Computed values

With GGA-PBEsol, we obtain for the point defect Zr(Ta) (site 2 of 2) in ordered Ta₀.₂₅Nb₀.₇₅P (Cm, no. 8) (1 out of 4) a substitutional energy of -0.29 eV.

With HSE, we obtain for Pd substituting for Si in cubic CaSiO3 perovskite (Pm-3m) (7.14% Pd) a unit-cell parameter a of 3.589 Å and a relative change in volume per atom of 1.871 %.

Calculations on a sheet of Bi3Sb3S4Te5 (P1) (1 layer) with r2SCAN+D3(BJ) yield a m_h* (harmonic average over directions) of 0.351 m_0.

With DFT-LDA, we obtain for the point defect Ir(As) in luzonite (Cu₃AsS₄) (1 out of 4) a density of states within about 0.4 eV of the Fermi energy of 0.259 states/eV per atom.

With N12, we obtain for the (001) face of palladium sulfide Pd₅S₂ (C2/c, no. 15) (13.4 Å thick film) an E_vac − E_F of 4.83 eV.

With r2SCAN+D3(BJ), we obtain for the (112̄0) face of lanthanum aluminum tungsten oxide LaAlWO₆ (P312, no. 149) (10.1 Å thick film) an electron affinity (EA) of 4.05 eV.

With GGA-PBEsol, we obtain for the (110) face of intermetallic ZnGa₄Al₅ (P2/m, no. 10) (4.1 Å thick film) (remark: doubtful) an E_vac − E_F of 4.22 eV.

With PET-OMAD-S (machine-learned potential), we obtain for intermetallic La₃AuZn₂ (P4/mmm, no. 123) (remark: doubtful: it relaxed to a cell whose proportions differ from the given one's by over 8%; without LO-TO splitting) a maximum zone-center phonon frequency (no LO-TO splitting) of 119 1/cm.

Calculations on the (100) face of intermetallic FeRhPd (P4/nmm, no. 129) (6.7 Å thick film) with HSE yield a density of states within about 0.2 eV of the Fermi energy of 0.364 states/eV per atom, a spin polarization near the Fermi level of -38.33 % and a largest local spin magnetic moment μ_spin of 3.643 Bohr magnetons.

Calculations on the point defect V(O)⁰ (site 10 of 14) in α-Y₂Si₂O₇ (supercell size: 44 atoms, reference: pure elements) with HSE yield a defect formation energy of 6.01 eV.

With r2SCAN+rVV10, we obtain for Fe substituting for Co (next to 6 Co, 3 Cu and 5 Ti) in Ti3Co4Cu (R-3m) (1 in 16) (remark: doubtful: the cells may be in different spin or electronic states, so their differences needn't come from the stated change) a substitutional energy of 0.39 eV.

With GGA-PBEsol, we obtain for intermetallic BaAl₄ (I4/mmm, no. 139) a density of states within about 0.4 eV of the Fermi energy of 0.295 states/eV per atom.